Simulation summary

With scalar-relativistic CCSD(T), we obtain for a neutral Cl atom interacting with a neutral Ta atom in vacuum (lowest electronic state found, classical scattering, repulsive part of the potential, vs. center-of-mass energy) (remark: not checked against measurements; less sure, as one determinant describes the pair poorly) a momentum transfer cross-section σmt at a collision energy of 100 eV of 4.15 Å², a momentum transfer cross-section σmt at a collision energy of 300 eV of 2.55 Å², a momentum transfer cross-section σmt at a collision energy of 1000 eV of 1.35 Å² and a momentum transfer cross-section σmt at a collision energy of 3000 eV of 0.698 Å².
Calculations on an isolated pair of neutral In and Xe atoms (lowest electronic state found, classical scattering by the repulsive part of the potential, by centre-of-mass energy) with scalar-relativistic r²SCAN (remark: not checked against measurements) yield a momentum transfer cross-section σmt at a collision energy of 100 eV of 5.88 Å², a momentum transfer cross-section σmt at a collision energy of 300 eV of 3.72 Å², a momentum transfer cross-section σmt at a collision energy of 1000 eV of 2.11 Å² and a momentum transfer cross-section σmt at a collision energy of 3000 eV of 1.13 Å².
With scalar-relativistic ωB97M-V, we obtain for a neutral He atom interacting with a neutral Tc atom in vacuum (lowest electronic state found, classical scattering, repulsive part of the potential, vs. center-of-mass energy) (remark: not checked against measurements) a momentum transfer cross-section σmt at a collision energy of 100 eV of 1.55 Å², a momentum transfer cross-section σmt at a collision energy of 300 eV of 0.801 Å², a momentum transfer cross-section σmt at a collision energy of 1000 eV of 0.328 Å² and a momentum transfer cross-section σmt at a collision energy of 3000 eV of 0.115 Å².
With scalar-relativistic ωB97M-V, we obtain for a neutral Co atom interacting with a neutral Pb atom in vacuum (lowest electronic state found, classical scattering, repulsive part of the potential, vs. center-of-mass energy) (remark: not checked against measurements) a momentum transfer cross-section σmt at a collision energy of 100 eV of 4.76 Å², a momentum transfer cross-section σmt at a collision energy of 300 eV of 3.02 Å², a momentum transfer cross-section σmt at a collision energy of 1000 eV of 1.68 Å² and a momentum transfer cross-section σmt at a collision energy of 3000 eV of 0.931 Å².